1. ZnMe2 adsorbed on amorphous Al2O3 with 7.2 OH per nm², coverage 0.90 per nm², intact: r2SCAN+rVV10 (remark: one small patch, and a learned potential made the glass; the surface is metastable, as it has a lower form) total Bader charge summed over the adsorbate atoms, net of nuclear charge -0.03 e, adsorbate-induced shift of the vacuum level 0.19 eV
2. free-standing ZrO2 slab (parent phase: tetragonal P42/nmc, orientation: (112), cation layers: 8), indexed on a 3.6 × 3.6 × 5.2 Å cell, with 3 × (O replaced by 2 F) on each face per 37 Å² cell: one-shot HSE06 on r2SCAN+rVV10 orbitals and geometries (remark: not checked against measurements; it may have no barrier to the lower form; only metastable; the k-mesh can miss a band edge) depth of the bulk conduction band minimum below the mean vacuum level of the two faces 4.76 eV
3. amorphous InGaZnO4 cooled from the melt at 3 K/ps, O atom (bonded to 2 In and 1 Ga; 3.36 Å from the defect) (the higher in coupling of 2 such) at interstitial H (charge +1; as a hydroxyl; nearest metals Zn at 2.4 Å, Zn at 2.4 Å, In at 2.5 Å, Ga at 2.6 Å and Ga at 2.9 Å): LAK on r2SCAN geometries (remark: such values missed their lab check; a learned potential made the glass; includes a lasting rearrangement of the glass) ¹⁷O C_Q 4.22 MHz
4. wurtzite gallium(III) nitride in #186, diffusion of Ga-site Mg via Ga vacancies, path: the lowest for long-range travel within one plane, charge -4: HSE06 (remark: the pair may not be bound; a rival form or path lies close; not checked against measurements) lowest principal component of the activation elastic dipole tensor, transition state minus the orientation average of the ground state (positive if the crystal expands) -12.1 eV, intermediate principal component of the activation elastic dipole, saddle point minus orientation-averaged ground state (positive if it expands the crystal) -3.0 eV, maximum eigenvalue of the elastic dipole difference P_saddle − ⟨P_gs⟩, with ⟨ ⟩ the average over orientations (positive = expansive) 5.4 eV
5. F2 adsorbed on amorphous Si3N4 with 4.3 NH2 and 4.3 NH per nm², coverage 0.86 per nm², reacted: split into 2 × F (on Si), 1 F-F bond opened: RPBE-D3//r2SCAN+rVV10 (remark: not checked against measurements; one small patch, and a learned potential made the glass; the surface is metastable, as it has a lower form) reactive adsorption energy relative to the gas-phase molecule (negative = exothermic) -5.04 eV
6. amorphous indium gallium zinc oxide with an atomic ratio of In:Ga:Zn = 1:3:2, O atom (neighbours Ga at 1.86 Å (which has 4 O), In at 2.13 Å (4 O), In at 2.24 Å (6 O); 2.14 Å from the defect) at an O vacancy holding one H (charge 0; as H on metal; the missing O was bonded to 1 In, 1 Ga and 2 Zn; nearest metals Ga at 1.6 Å, Zn at 1.9 Å, In at 2.6 Å, Zn at 2.6 Å and Zn at 3.6 Å): r²SCAN (remark: a learned potential made the glass; it may ionize in a larger cell; this form is never the stable one in HSE06) s-projected atomic spin population (PAW sphere) 0.007 electrons, p-electron spin moment of the atom within its PAW sphere 0.089 electrons
7. otherwise H-covered Si(001)-2×1, reaction H* + Br* → HBr(g) (recombinative desorption) at the two atoms of one dimer (Si-H and Ge-Br), 2.36 nm² cell: transition-state theory on RPBE//r2SCAN+rVV10 (remark: r2SCAN+rVV10 missed its lab check on barriers; the products lie above the transition state; the saddle may be that of another motion) decadic logarithm of the kinetic constant for passing over the barrier, k in s⁻¹, at 400 °C -2.3, decadic logarithm of the kinetic constant for passing over the barrier, k in s⁻¹, at 600 °C 1.5, decadic logarithm of the kinetic constant for passing over the barrier, k in s⁻¹, at 800 °C 3.9, decadic logarithm of the kinetic constant for passing over the barrier, k in s⁻¹, at 1000 °C 5.6
8. Mg/Ti co-substituted wurtzite GaN with cation-site fractions of 16.7% Mg and 16.7% Ti, stress-free, one quasi-random Ga32Mg8Ti8N48 cell: r²SCAN (remark: not checked against measurements) longitudinal sound velocity v_33^D 7.65 km s⁻¹